{"formula": "Hf0.5Zr0.5O2 in the polar orthorhombic Pca2_1 structure with Y replacing 6.25% and Ge replacing 3.12% of the cations, charge-balanced by vacancies on 1.56% of the O sites", "case": "stress-free, one quasi-random Zr15Hf14Y2GeO63 cell, single domain, axis 1 the long one and 3 along the polarization as counted from fluorite", "xc": "LDA", "remark": "not checked against measurements; functionals disagree widely", "piezoelectric coefficient e33 [C m⁻²]": -1.32}
{"formula": "a free-standing (101) film of 6 cation layers cut from tetragonal (P42/nmc) Hf0.5Zr0.5O2", "case": "indexed on a 3.6 × 3.6 × 5.2 Å cell, Hf and Zr in alternate planes, bare, doped with 1 La for Hf and 1 interstitial H per 45 Å² cell, dopants in the second cation layer", "xc": "one-shot HSE06 on r2SCAN+rVV10 orbitals and geometries", "remark": "not checked against measurements; the doped film is only metastable; the k-mesh can miss a band edge", "depth of the valence band maximum below the vacuum level of the face near the dopants [eV]": 7.85, "energy from the valence band maximum to the vacuum level at the far face [eV]": 7.84, "electron affinity of the surface near the dopants [eV]": 2.53, "electron affinity (E_vac − E_C), far face [eV]": 2.53, "calculated band gap E_g (counting any surface states) [eV]": 5.3}
{"formula": "wurtzite AlN with Be on 8.33% of the cation sites and Hf on 8.33% of the cation sites", "case": "stress-free, one quasi-random Al40Be4Hf4N48 cell", "xc": "r2SCAN+rVV10", "(Z*_11 + Z*_22)/2 of Al, mean, with axis 3 along c [e]": 2.56, "Z*_33(Al), mean, with axis 3 along c [e]": 2.74, "(Z*_11 + Z*_22)/2 of Be, mean, with axis 3 along c [e]": 1.83, "Z*_33(Be), mean, with axis 3 along c [e]": 1.94, "(Z*_11 + Z*_22)/2 of Hf, mean, with axis 3 along c [e]": 3.53, "Z*_33(Hf), mean, with axis 3 along c [e]": 4.09}
{"formula": "F-covered Si(100)-p(2×1) with all dimers doubly occupied (one F per dimer Si)", "case": "C atom (in C5H5N; bonded to H, N and C, and to Si of the surface) of reacted pyridine (inserted into a surface Si-Si bond), coverage 0.85 per nm²", "xc": "r2SCAN+rVV10", "remark": "other products may be lower", "carbon–hydrogen bond length [angstrom]": 1.10, "carbon–nitrogen bond length [angstrom]": 1.47, "r(C-C) [angstrom]": 1.49, "adsorbate–surface C–Si bond length [angstrom]": 1.96, "height relative to the topmost heavy atom of the surface before adsorption [angstrom]": -0.1}
{"formula": "4H-silicon carbide", "sg": "P63mc, no. 186", "case": "N_{i} center, net spin 0 μB at charge +1 and 1 μB at charge 0", "xc": "DD-r2SCAN", "remark": "such barriers missed their lab check, and real ones can be far lower", "Marcus-theory energy barrier to electron capture, initial charge +1 [eV]": 2.24, "E_b,p (classical, CC diagram, q = 0 before capture) [eV]": 0.21, "Marcus hole-capture barrier, q = 0 [eV]": 0.15}
{"formula": "a free-standing (001) film of 4 cation layers cut from polar orthorhombic (Pca21) ZrO2", "case": "polar axis c, bare, faces named by its polarization as cut", "xc": "PBEsol on r2SCAN+rVV10 geometries", "remark": "not checked against measurements; the film left that phase as it relaxed, and what it became depends on the search", "surface excess energy per unit area relative to the parent crystal, averaged over both sides [J/m^2]": 1.405, "E − E(bulk monoclinic P21/c) [meV per cation]": 637.6, "vacuum level on the side the polarization points toward minus that on the opposite side [eV]": 0.00}
{"formula": "Si(CH3)3* fragmentation step giving Si(CH3)2* + CH3* on an Ni(111) slab", "xc": "optB88-vdW//rev-vdW-DF2", "remark": "the same calculation in rev-vdW-DF2 missed its lab check", "forward activation barrier from the adsorbed reactant [eV]": 0.38}
{"formula": "wurtzite AlN with In on 8.33% of the cation sites, with the dopants filling whole columns along c", "case": "stress-free, Al44In4N48 cell", "xc": "HSE06", "piezoelectrically stiffened longitudinal sound velocity along the c axis [km/s]": 10.33}
{"formula": "gas-phase ion-pair formation e⁻ + Ge(NMe2) → Ge⁺ + NMe2⁻ + e⁻", "xc": "PBE0-D3(BJ)//ωB97X-D3(BJ)", "remark": "not checked against measurements", "thermochemical onset at 0 K [eV]": 10.56}
{"formula": "Ru(0001) whose terrace holds 4.0 F atoms per nm²", "case": "etch step *RuO2F + *F → RuO2F2(g) (the Ru is an adatom, and takes F from the terrace), 1.01 nm² cell", "xc": "rev-vdW-DF2//r2SCAN+rVV10", "remark": "not checked against measurements; its electronic state is in doubt; the path was followed in a higher electronic state", "reaction energy to the adsorbed products, before desorption [eV]": 0.54, "E_des(product) [eV]": 4.44}
{"formula": "HfO2", "sg": "Pca21", "case": "Sn migration by the interstitial mechanism, path: the lowest for long-range travel along one line, charge 0", "xc": "PBEsol", "remark": "not checked against measurements", "migration barrier [eV]": 1.41}
{"formula": "electron-attachment-induced dissociation of gaseous AsO into As⁻ and a neutral oxygen atom", "xc": "CCSD(T)//ωB97X-D3(BJ)", "remark": "not checked against measurements", "thermochemical onset at 0 K [eV]": 4.12}
{"formula": "the gas-phase reaction RhHBr2 → RhBr + HBr", "xc": "PBE0-D3(BJ)", "remark": "a ground state's spin is unsure", "magnitude of the imaginary frequency at the transition state [cm^-1]": 99, "transition-state Rh-H bond length (bond being broken) [angstrom]": 1.988, "transition-state Rh-Br bond length (bond being broken) [angstrom]": 2.618, "interatomic distance between bromine and hydrogen in the transition state, for the bond that forms [angstrom]": 1.521}
{"formula": "amorphous InGaZnO4 of low density (4.75 g/cm³)", "case": "11 O atoms (those within 4 Å of the defect) at an O vacancy (charge +2; the missing O was bonded to 1 In and 3 Zn; nearest metals In at 2.0 Å, Zn at 2.0 Å, Zn at 2.3 Å, Zn at 3.1 Å and Zn at 3.2 Å)", "xc": "r2SCAN", "remark": "not checked against measurements; a learned potential made the glass; without the cell's charged background, about 0.2 eV higher per unit of positive charge", "average initial-state O 1s core-level binding energy shift relative to the same atoms in the defect-free structure [eV]": 0.11}
{"formula": "2×1-reconstructed (100) face of germanium with one hydrogen atom chemisorbed on every dimer atom", "case": "band of the Ge-H stretch of GeH bonded to three Ge (one mode per cell) at the reacting site before the step Ge-H* + HfCl4 → Ge-Cl* + HfHCl3, 1.3 nm² cell", "xc": "rev-vdW-DF2", "remark": "not checked against measurements", "integrated IR absorption intensity per cell, polarised along the surface normal [km/mol]": 24}
{"formula": "benzene adsorbed on bare C54-TiSi2(001)", "case": "coverage 0.64 per nm², intact", "xc": "rev-vdW-DF2", "remark": "the thin slab distorts; the surface is metastable, as it has a lower form", "shortest C(adsorbate)-Ti(surface) bond length [angstrom]": 2.75}
{"formula": "gas-phase reaction SnCl3(NHiPr) → SnCl3 + NHiPr", "xc": "CCSD(T)//PBE0-D3(BJ)", "remark": "not checked against measurements", "bond dissociation energy at 298 K (as an enthalpy) [kJ mol⁻¹]": 287.8}
{"formula": "AlN(10-10) with NH2 on every surface Al and H on every surface N, one per atom", "case": "reaction N-H* + WF6 → N-WF5* + HF (first ligand exchange), 0.93 nm² cell", "xc": "r2SCAN+rVV10", "remark": "other bonds change too", "Bader charge of the reacting H atom at the transition state [e]": 0.59, "Bader charge of the reacting W atom at the transition state [e]": 3.24, "Bader charge of the reacting F atom at the transition state [e]": -0.72}
{"formula": "SnS-structured monolayer GeSe", "case": "at -2% strain along the armchair axis with the other axis held, in a form with the cell's two metals shifted opposite ways, on the polar form's lattice", "xc": "r2SCAN+rVV10", "remark": "not checked against measurements; the gap closes away from the polar form, so it's sensitive to the k-mesh", "E_tot w.r.t. the polar form [meV per 4-atom cell]": 210.40}
{"formula": "β-Si3N4", "sg": "P63/m", "case": "interstitial Si, net spin 1 μB at charge -1 and 0 μB at charge -2", "xc": "HSE06", "(−1/−2) CTL above the VBM [eV]": 4.58, "(−1/−2) CTL below the CBM [eV]": 1.19}
{"formula": "wurtzite AlN with C replacing N at the 180° domain wall on (21-30)", "case": "an IDB* with a kink every 2½ cells, whose step moves those kinks, at +2% biaxial strain across the polar axis, charge -1, one defect per 82 Å² of wall", "xc": "r2SCAN+rVV10", "remark": "not checked against measurements; uncorrected for its images' field, which can attract the wall", "energy barrier for the domain wall to step through the defect in the easier direction [eV]": 0.675, "E_b (wall step through the defect, harder direction) [eV]": 0.677, "maximum cumulative energy rise as the domain wall passes the defect, easier direction [eV]": 0.861, "overall energy barrier for the domain wall to pass the defect, harder direction [eV]": 0.875}
{"formula": "CHCHCHCHCHCH_ads on tungsten (110)", "xc": "r2SCAN+rVV10//rev-vdW-DF2", "remark": "the same calculation in rev-vdW-DF2 missed its lab check", "formation energy (reference species: CH4(g), H2(g)) [eV]": 3.68}
{"formula": "H transfer from adsorbed MoO(OH) to the Mo/Si-terminated tetragonal MoSi2(110) surface to give MoO2* and H*", "xc": "r2SCAN+rVV10//rev-vdW-DF2", "remark": "the same calculation in rev-vdW-DF2 missed its lab check", "forward activation barrier from the adsorbed reactant [eV]": 0.92}
{"formula": "corundum (alumina)", "case": "P_{O} center, charge 0, spin 1/2, about C2 symmetry, nucleus: Al with 5 O at 1.79 to 2.14 Å and 1 P at 2.24 Å, 2.24 Å from the atom with the most spin, mean of 2 alike", "xc": "DD-PBE0 on HSE06 geometries", "remark": "the isotropic part lacks core polarization", "²⁷Al isotropic hyperfine coupling constant [MHz]": 59.3, "²⁷Al anisotropic hyperfine constant b (A∥ = a + 2b) [MHz]": 6.53}
{"formula": "gas-phase dissociative electron attachment e⁻ + PtCp(OH) → Pt(OH) + Cp⁻", "xc": "r2SCAN-D4//ωB97X-D3(BJ)", "remark": "not checked against measurements", "thermochemical onset at 0 K [eV]": 1.73}
{"formula": "ordered Hf0.5Zr0.5O2", "sg": "P-1, no. 2", "case": "Ta_{Zr} center, an ordered alloy, in the growth that favours it most, with chemical potentials relative to the elements of -0.09 eV for Ta and -2.66 eV for Zr", "xc": "r2SCAN with HSE06 band edges", "remark": "not checked against measurements", "charge-state +1 formation energy (E_F at the VB maximum) [eV]": -3.87, "charge-state 0 formation energy (E_F at the VB maximum) [eV]": 0.66, "charge-state -1 formation energy (E_F at the VB maximum) [eV]": 5.62, "energy of defect formation with the Fermi level at the gap centre [eV]": -1.18}
{"formula": "MgO", "sg": "Fm-3m", "case": "Er on Mg's site, charge +1, no free-carrier scattering, 1e20 defects/cm³", "xc": "r2SCAN + T-matrix and Boltzmann transport", "remark": "this method missed its lab check on dopants that give free carriers; the defect's scattering is probably a little low", "mean phonon scattering rate at 2 THz due solely to defect-induced IFC changes [ns⁻¹]": 0.11, "mean phonon scattering rate at 3 THz due solely to defect-induced IFC changes [ns⁻¹]": 0.60, "mean phonon scattering rate at 4 THz due solely to defect-induced IFC changes [ns⁻¹]": 2.3, "mean phonon scattering rate at 6 THz due solely to defect-induced IFC changes [ns⁻¹]": 13, "mean phonon scattering rate at 8 THz due solely to defect-induced IFC changes [ns⁻¹]": 65, "mean phonon scattering rate at 12 THz due solely to defect-induced IFC changes [ns⁻¹]": 170}
{"formula": "an isolated pair of neutral Ti and Co atoms", "case": "lowest electronic state found, spin-unrestricted", "xc": "scalar-relativistic r2SCAN", "net number of unpaired spins at a separation of 0.2 Å": 5, "net number of unpaired spins at a separation of 0.25 Å": 1, "net number of unpaired spins at a separation of 0.3 Å": 1, "net number of unpaired spins at a separation of 0.35 Å": 1, "net number of unpaired spins at a separation of 0.4 Å": 1, "net number of unpaired spins at a separation of 0.45 Å": 3}
{"formula": "rock salt titanium nitride", "case": "migration of the Zn_{Ti}–V_{Ti} pair, path: the lowest for long-range travel", "xc": "RPBE", "remark": "not checked against measurements", "migration barrier [eV]": 3.21}
{"formula": "clean RuAl(110)", "case": "surface Ru atom (bonded to 6 Al and 4 Ru, and to Cl and Mo of the adsorbate; 0.2 Å above the adsorbate-free surface's top heavy atom) beside reacted MoOCl4 (split into Cl3MoO (on Al and Ru) and Cl (on Al and Ru)), coverage 1.00 per nm²", "xc": "RPBE ΔSCF on r2SCAN+rVV10 geometries", "remark": "its lab check passed, but had no case like this; other products may be lower", "Ru 3d5/2 core-level shift with respect to the substrate line [eV]": 0.22}
{"formula": "reaction of Si(OCH3)2(CH2CH2CH3)-OCH3 with the OH⁻ ion in water that breaks the Si-O bond", "case": "3 further explicit waters, etchant at 1 mol/L, associative path", "xc": "LC-ωPBE-D3(BJ)/SMD//B3LYP-D4", "remark": "this method missed its lab check", "largest free energy barrier at 25 °C measured from the reactants or any preceding minimum [kJ mol⁻¹]": 88.2, "common logarithm of the transition-state theory (TST) rate per bond per second in 1 molar etchant at 25 °C": -2.7}
{"formula": "single tungsten atom substituted into the iridium lattice 4.4 Å beneath the (111) face", "xc": "BEEF-vdW on rescaled rev-vdW-DF2 geometries", "remark": "the same calculation in rev-vdW-DF2 missed its lab check on pure metals", "ΔE_sub (W from W(s), Ir to Ir(s)) [eV]": -1.24}